Calculated properties

Ag₂In₃ (#164) by PBE+D3(BJ) => formation energy from the elements 0.04 eV/atom